| Crystal | Symmetry | System | Method | Formation energy in the 0 charge state with the Fermi level at the valence band maximum [eV] |
|---|---|---|---|---|
| WMoS4 | Cmm2 | tungsten antisite on the molybdenum site, at the allowed chemical potentials that minimize its formation energy | r2SCAN+rVV10 with HSE06 band edges | 0.04 |